Calculated properties

(100)-oriented LiF surface, ligand transfer F* + SiH4 → H* + SiH3F, which hands H to a top Li atom (originally bonded to 5 F), surface unit cell of 1.18 nm²
functional: HSE06-D3(BJ)//r²SCAN+rVV10
remark: r2SCAN+rVV10 missed its lab check on barriers; no saddle was found; the product has a lower form
barrier height measured from the adsorbed state: 3.74 eV
overall barrier height with desorption, max(Ej − Ei) for state j after state i: 3.74 eV

gallium zinc oxide (amorphous, 1 Ga per 1 Zn), Ga atom (bonded to 4 O at 1.81 to 1.87 Å), quenched structure 5, no defects
functional: r²SCAN with semicore states
remark: such values missed their lab check; a learned potential made the glass
⁷¹Ga quadrupolar coupling constant C_Q: 17.4 MHz

the first intermediate in the aqueous cleavage of the Si-Si bond of Si(OH)-Si at a corner of a ten-atom cage cut from silicon and capped with H, as on a (111) face (a cluster model of silicon) by HF2⁻ with NH4⁺, 3 further explicit waters, etchant at 1 mol/L, its parts already together, associative path; at this point: adduct
functional: B3LYP-D4/C-PCM
internuclear distance of the scissile Si–Si bond to the leaving group: 2.480 angstrom
new-bond length d(Si–F): 1.852 angstrom
entering group–reaction centre–leaving group bond angle: 173 deg

gallium zinc oxide (amorphous, 1 Ga per 5 Zn), Zn atom (with a share of the trapped electrons; neighbours O at 2.00, 2.05 and 2.12 Å; nearest metal Zn at 2.61 Å; 1.41 Å from the defect) at an O vacancy (charge 0; the missing O was bonded to 1 Ga and 3 Zn; nearest metals Zn at 1.4 Å, Zn at 1.8 Å, Zn at 1.9 Å, Ga at 3.0 Å and Zn at 3.4 Å)
functional: LAK on r²SCAN geometries
remark: such values missed their lab check; a learned potential made the glass; includes a lasting rearrangement of the glass
⁶⁷Zn NMR quadrupolar coupling parameter C_Q: -14.1 MHz
asymmetry ηQ of the quadrupole coupling tensor: 0.39

gallium(III) nitride, point defect Rh_{i}, charge +1, spin 1, about C3v symmetry, nucleus: Ga with 4 N at 1.84 to 2.13 Å and 1 Rh at 2.30 Å, 2.3 Å from the atom with the most spin, mean of 3 alike
functional: PBEsol on HSE06 geometries
⁶⁹Ga quadrupole coupling constant: -60.3 MHz
integrated spin magnetization in the atom's Voronoi volume: -0.003 electrons

wurtzite AlN (P63mc), B on Al's site next to a vacancy of N, charge +2, spin 1/2, about Cs symmetry, nucleus: N with 4 Al at 1.84 to 1.91 Å, 1.84 Å from the atom with the most spin, mean of 2 alike
functional: r²SCAN on HSE06 geometries
remark: in a test radical the isotropic part was over 25% off the all-electron value
isotropic hyperfine parameter A_iso of ¹⁴N: 7.44 MHz
axial part b of the ¹⁴N hyperfine interaction (A∥ = a_iso + 2b): 1.74 MHz

Si(111), with one H on each top Si atom, after 5.2 exchanges per nm² of H for F, one impact of a neutral 25 eV Ar atom, incident along the normal, on a line that passes 1.28 Å from F 1.6 Å above the top and 1.25 Å from Si 0.1 Å below the top, slab at 0 K, at the moment of the greatest force on the projectile
functional: r2SCAN
remark: not checked against measurements; one trajectory, not a mean
PE vs. resting slab + distant projectile: 4.59 eV

HCOOH* → COOH* + H* on Ir(111) precovered with 2.9 PF3/nm², 1.03 nm² surface supercell
functional: harmonic transition-state theory on optB88-vdW//rev-vdW-DF2
remark: the same calculation in rev-vdW-DF2 missed its lab check on clean surfaces' barriers
200 °C forward rate constant, log10(k/s⁻¹): 6.1
300 °C forward rate constant, log10(k/s⁻¹): 7.2
400 °C forward rate constant, log10(k/s⁻¹): 8.0
300 °C reverse rate constant per site at unit coverages, log10(k/s⁻¹): 1.0

amorphous In-Ga oxide (In:Ga = 1:2), O atom (bonded to 2 In and 1 Ga; 2.85 Å from the defect) at an O vacancy with one H 2.3 Å away (charge -1; as H on metal; the missing O was bonded to 1 In and 3 Ga; the metals nearest to the vacant site are Ga at 1.6 Å, Ga at 1.7 Å, Ga at 2.3 Å, In at 2.7 Å and Ga at 3.3 Å)
functional: r2SCAN
remark: not checked against measurements; a learned potential made the glass; metals trap two of the electrons, and in HSE06 such forms are almost never as stable as charge +1; without the cell's charged background, about 0.2 eV higher per unit of positive charge; with the core hole its sign may differ
O 1s XPS binding energy shift (initial-state approximation) referenced to the mean of all O sites in the defect-free film: -0.72 eV
initial-state oxygen 1s core-electron binding energy minus that of the same atom without the defect: -0.11 eV

gaseous AlMe(NiPr2), name: (diisopropylamido)(methyl)aluminium
functional: G0W0@ωB97X-D3(BJ)//ωB97X-D3(BJ)
remark: not checked against measurements
electron binding energy of occupied level 1, numbered downward from the highest with degenerate levels taken together: 7.2 eV
electron binding energy of occupied level 2, numbered downward from the highest with degenerate levels taken together: 8.2 eV
electron binding energy of occupied level 3, numbered downward from the highest with degenerate levels taken together: 10.3 eV
electron binding energy of occupied level 4, numbered downward from the highest with degenerate levels taken together: 10.7 eV
electron binding energy of occupied level 5, numbered downward from the highest with degenerate levels taken together: 11.6 eV
electron binding energy of occupied level 6, numbered downward from the highest with degenerate levels taken together: 11.7 eV

rock-salt lead(II) selenide, point defect H_{Se}, each chemical potential set to the energy per atom of the pure element
functional: r²SCAN+rVV10 with HSE06 band edges
remark: not checked against measurements
formation energy for EF in the middle of the band gap: 2.45 eV
stable charge state q at midgap EF: 1 e

amorphous In-Ga oxide (In:Ga = 1:5), In atom (bonded to 5 O; to 6 O without the defect; 3.06 Å from the defect) at an O vacancy with two H 3.9 and 4.1 Å away (charge 0; as two H on metals; the missing O was bonded to 3 Ga; the metals nearest to the vacant site are Ga at 2.1 Å, Ga at 2.1 Å, Ga at 2.8 Å, Ga at 2.9 Å and Ga at 2.9 Å)
functional: r2SCAN
remark: not checked against measurements; a learned potential made the glass; includes a lasting rearrangement of the glass; with the core hole its sign may differ
In 1s XPS binding energy shift (initial-state approximation) referenced to the mean of all In sites in the defect-free film: -0.24 eV
initial-state indium 1s core-electron binding energy minus that of the same atom without the defect: -0.14 eV

tantalum monocarbide (Fm-3m, cubic), bound Br–vacancy pair, with the vacancy on the Ta site,, Br with 5 Ta and 9 C neighbors, host C shifted to off-lattice positions
functional: r2SCAN
Br Bader charge: -0.68 e
volume of the Br atom's Bader basin: 17.4 Å³

alpha-Al2O3 (R-3c), Pt on Al's site, in its lowest form at each charge
functional: HSE06
remark: the supercell may bias an open shell's anisotropy; not checked against measurements
formation energy change ΔE_form of the defect in charge state 0 for a -1.5% hydrostatic change in cell volume: 222 meV
formation energy change ΔE_form of the defect in charge state 0 for a +1.5% hydrostatic change in cell volume: -213 meV
E_form(ε_biax = -2%) − E_form(ε_biax = 0), (001) plane, q = 0: 460 meV
E_form(ε_biax = +2%) − E_form(ε_biax = 0), (001) plane, q = 0: -462 meV
formation enthalpy change of the defect in charge state 0 with uniaxial loading along [100] to -1% strain, preferred orientation: 48 meV
formation enthalpy change of the defect in charge state 0 with uniaxial loading along [100] to +1% strain, preferred orientation: -114 meV

scission of surface-bound CH3C into surface-bound CH3 and a carbon adatom on Rh(100)
functional: harmonic transition-state theory on r²SCAN+rVV10//rev-vdW-DF2
remark: the same calculation in rev-vdW-DF2 missed its lab check on barriers
200 °C forward rate constant, log10(k/s⁻¹): 1.2
300 °C forward rate constant, log10(k/s⁻¹): 3.3
400 °C forward rate constant, log10(k/s⁻¹): 4.8
300 °C reverse rate constant per site at unit coverages, log10(k/s⁻¹): 2.8

gaseous Ir(OH)2, name: dihydroxoiridium
functional: binary-encounter-Bethe (BEB) theory on G0W0 levels//ωB97X-D3(BJ)
remark: not checked against measurements; a ground state's spin is unsure; spin-contaminated
10 eV total electron ionisation (EI) cross-section: 0.237 Å²
12 eV total electron ionisation (EI) cross-section: 1.03 Å²
15 eV total electron ionisation (EI) cross-section: 2.42 Å²
20 eV total electron ionisation (EI) cross-section: 4.72 Å²
30 eV total electron ionisation (EI) cross-section: 7.80 Å²
50 eV total electron ionisation (EI) cross-section: 10.3 Å²

inward diffusive transport of F at the mixed Co–Si termination of CoSi2(110), θ_F = 4.9 nm⁻² (4 atoms/cell), least-bound atom, IS: lowest subsurface minimum at depth ≤ 2.15 Å, FS: lowest minimum at depth 2.15–4.3 Å, rest of the adlayer still adsorbed
functional: r²SCAN+rVV10 on rescaled rev-vdW-DF2 geometries
remark: not checked against measurements; metastable, as a structure with a displaced host atom lies over 1 eV lower
zero-point-exclusive overall barrier height: 0.48 eV

α-tellurium(IV) oxide, point defect Rh_{Te}
functional: r²SCAN with HSE06 band edges
remark: less sure for a partly filled d or f shell; the host's gap may be too narrow
ε(+3/+1) − Ev: 0.73 eV
Ec − ε(+3/+1): 3.44 eV
ε(+1/0) − Ev: 1.01 eV
Ec − ε(+1/0): 3.16 eV
ε(0/−1) − Ev: 1.42 eV
Ec − ε(0/−1): 2.75 eV

MgO (Fm-3m), Ti on Mg's site, net spin 0 μB at charge +2 and 1 μB at charge +1
functional: HSE06
remark: the carrier changes its orbital on the way; such barriers missed their lab check, and real ones can be far lower
Marcus barrier for electron capture in charge state +2: 0.91 eV
classical hole capture barrier at charge +1 from the configuration coordinate diagram: 0.68 eV
activation barrier for capture of a hole at charge +1, Marcus model: 0.60 eV

amorphous InGaZnO4 with 6.9 OH/nm², band of the Ga-O stretch of O bonded to Ga and Si (one mode per cell) at the reacting site after the step O-SiH2(NEt2)* + H2O → O-SiH2(OH)* + HNEt2 (earlier: SiH2(NEt2)2 binds at O-H and loses NEt2 as HNEt2), 1.2 nm² supercell
functional: rev-vdW-DF2
remark: one small patch, and a learned potential made the glass; the product may have lower forms
d_avg of the bonds involved in the stretching mode: 1.809 angstrom

indium zinc oxide (amorphous, 5 In per 1 Zn), O atom (bonded to 4 In; 3.97 Å from the defect) at interstitial H (charge +1; as a hydroxyl; nearest metals In at 2.6 Å, In at 2.6 Å, In at 2.6 Å, In at 2.8 Å and In at 3.4 Å)
functional: r2SCAN
remark: such values missed their lab check; a learned potential made the glass
C_Q (e²qQ/h) of ¹⁷O: 1.53 MHz
asymmetry ηQ of the quadrupole coupling tensor: 0.39

an SnS-type monolayer of Ge2STe (Ge and S above, Ge and Te below), in a form with the cell's two metals shifted opposite ways, on the polar form's lattice
functional: r2SCAN
remark: not checked against measurements; the gap closes away from the polar form, so it's sensitive to the k-mesh
energy relative to the polar phase: 211.25 meV per 4-atom cell

table salt (Fm-3m, cubic), brittle cleavage parallel to the (100) crystallographic plane, both surfaces Na–Cl terminated, initial interplanar distance 2.80 Å at the cleavage plane
functional: r2SCAN
tensile stress across the cleavage plane when rigidly opened by 1.05 Å: 1.98 GPa
tensile stress across the cleavage plane when rigidly opened by 1.9 Å: 0.64 GPa
tensile stress across the cleavage plane when rigidly opened by 2.6 Å: 0.19 GPa
tensile stress across the cleavage plane when rigidly opened by 3.6 Å: 0.03 GPa

titanium monocarbide (Fm-3m, cubic), Nb hopping between interstitial positions
functional: RPBE on r²SCAN geometries
remark: not checked against measurements
migration energy for three-dimensional diffusion: 2.57 eV
transition-state solution energy of Nb, highest saddle, vs. elemental bulk Nb: 10.22 eV
true interstitial energy above the ground-state configuration on a host lattice site: 1.37 eV
interstitial migration energy Em along a path that never takes a substitutional site: 1.21 eV

reaction Ru(CO)4* → Ru(CO)3* + CO* on Ru/Si-terminated CsCl-type RuSi(110) precovered with 4.1 CO per nm², 0.97 nm² surface supercell
functional: rev-vdW-DF2
remark: the barrier may be too high, as the path starts above the reactants' lowest state; the saddle has no imaginary mode on a rigid slab
transition-state Ru–C bond length for the bond being broken: 2.66 angstrom
net adsorbate charge at the transition state from Bader analysis: -0.55 e
E_ZPE(TS) − E_ZPE(IS): 0.01 eV

Al2O3 on Al0.25Ga0.75N(0001), O vacancy (charge +2; 3.0 Å into the amorphous Al2O3 from the interface at the Ga face (0001) of Al0.25Ga0.75N; nearest its centre are O at 2.0 Å, Al at 2.1 Å and O at 2.3 Å) in a stack
functional: PBEsol on HSE06 geometries
remark: atoms' shifts narrowly missed their lab check; one small model of the interface; the glass has partly ordered
O 1s ΔBE due to the defect (initial state, single atom, r = 2.0 Å from the defect centre): 0.87 eV
Al 2p ΔBE due to the defect (initial state, single atom, r = 2.1 Å from the defect centre): 0.98 eV
O 1s ΔBE due to the defect (initial state, single atom, r = 2.3 Å from the defect centre): 1.14 eV
defect-induced initial-state Al 2p binding-energy shift for one atom 2.4 Å from the defect center (3rd highest value among 3 site types at that distance): 0.61 eV
initial-state Al 2p core-electron binding energy shift (ΔCEBE) induced by the defect on one atom lying 2.4 Å from its centre, the 2nd of 3 classes at that radius from highest to lowest value: 0.79 eV
defect-induced chemical shift of the aluminum 2p binding energy (initial state, one atom, highest value among 3 environments at 2.4 Å from the defect centre): 0.89 eV

4H-SiC (P63mc), Mg on Si's site next to Si on C's site, on the quasi-cubic site of C and the quasi-cubic site of Si, net spin 0 μB at charge 0 and 1 μB at charge -1
functional: r2SCAN
remark: such barriers missed their lab check, and real ones can be far lower
classical thermal barrier for electron capture from the 1D configuration-coordinate model, starting charge state 0: 0.96 eV
Marcus barrier for electron capture in charge state 0: 1.07 eV
classical hole capture barrier at charge -1 from the configuration coordinate diagram: 0.79 eV
activation barrier for capture of a hole at charge -1, Marcus model: 0.52 eV

amorphous SiO2 with 4.1 OH/nm², band of the rock of CH3 bonded to N (the 3rd highest in wavenumber of 3 such; 2 modes per cell) at the reacting site before the step O-H* + (O)2Hf(C5H5)(NMe2)* → (O)3Hf(C5H5)* + HNMe2 (earlier: HfCp(NMe2)3 binds at O-H and loses NMe2 as HNMe2, then the grafted group loses NMe2 as HNMe2 to another O-H), 1.5 nm² supercell
functional: r²SCAN+rVV10
remark: one small patch, and a learned potential made the glass
band composition (share of the assigned motion): 79 %

bare β-Si3N4(0001), O atom (in C12H9Co2O6; bonded to C, and to Si of the surface; O-C 1.32 Å, O-surface Si 1.69 Å; one of 2 alike) of reacted dicobalt hexacarbonyl tert-butylacetylene (split into C12H9Co2O6 (on N and Si) and H (on N)), coverage 0.67 per nm²
functional: PBEsol ΔSCF on r²SCAN+rVV10 geometries
remark: its lab check passed, but had no case like this; the surface is metastable, as it has a lower form; other products may be lower
O 1s core-level binding energy (CLBE, from the surface's pre-adsorption vacuum level, aligned to one measured peak): 537.91 eV

zinc(II) oxide, V_{O}-N_{O}, charge +1, Cs symmetry, local vibrational mode: the 3rd highest of 3 found about its light atoms, mostly of atoms other than the defect's N, in a phonon gap
functional: PBEsol at r²SCAN's lattice
remark: its lab check passed, but had no case like this
harmonic vibrational wavenumber: 272 cm⁻¹

otherwise adsorbate-free GaAs(110) slab with an applied in-plane strain of +1.5%, reaction CH3* + H* → CH4(g) (recombinative desorption) at two bonded surface atoms (Ga-CH3 and As-H), surface cell area 1.39 nm²
functional: rev-vdW-DF2//r²SCAN+rVV10
remark: r2SCAN+rVV10 missed its lab check on barriers; a higher saddle may lie on the way
activation energy barrier (Ea): 1.47 eV
barrier for the back reaction of the adsorbed products: 1.88 eV

MgZnO2 (Pmc21) with Sn on 12.5% of the Zn sites (2.6×10²¹ cm⁻³), ordered alloy, periodic array of neutral dopants, at the undoped r2SCAN lattice, no spin-orbit coupling
functional: LAK on r²SCAN geometries
remark: not checked against measurements; the host is distorted throughout the cell
centroid of the Sn p resonance in the conduction band relative to E_VBM: 5.70 eV
bottom of the Sn p level in the conduction band (above the valence band edge): 4.99 eV
top of the Sn p level in the conduction band above the valence band edge: 7.20 eV
percentage filling of the Sn-p level within the conduction band: 0.0 %
share on Sn of the Sn p level in the conduction band: 32 %